r2SCAN+rVV10 predicts that HCOOH adsorbate on the clean (0001) surface of cobalt (intact molecule, surface coverage 1.19 nm^-2) has a shortest bond length between an O atom of the adsorbate and an Co atom of the surface of 2.05 Å, a largest change in d(C–O) from the free to the adsorbed molecule of -0.039 Å, a largest change in d(O–H) from the free to the adsorbed molecule of 0.034 Å and a largest change in d(C–H) from the free to the adsorbed molecule of -0.004 Å.